{"formula": "P substituting for W at the coincidence interface of tetragonal WSi2(110) with Si-terminated 3C-SiC(111)", "case": "one solute atom per 0.71 nm², matched at 4:9 surface cells, rotated by 0.2°, SiC strained by -1.7% and -2.5%", "xc": "r2SCAN meta-GGA", "remark": "not checked against measurements; an idealized interface, with no sites tried inside the SiC", "free-surface segregation energy from a substitutional site in bulk WSi2 (negative if bound) (solute on the WSi2 fracture surface) [eV]": -4.83}
{"formula": "Sb replacing Si at the coincidence heterointerface of the tetragonal polymorph of WSi2, (110) face, and the Ti-terminated (111) face of TiN", "case": "A = 0.71 nm² per solute, coincidence lattice of 4:9 surface meshes, azimuthal rotation 0.2°, TiN strained by 1.2% and 0.4%", "xc": "r2SCAN meta-GGA", "remark": "not checked against measurements; an idealized interface, with no sites tried inside the TiN; the conductor would break within itself first", "free-surface segregation energy from a substitutional site in bulk WSi2 (negative if bound) (solute on the WSi2 fracture surface) [eV]": -3.13}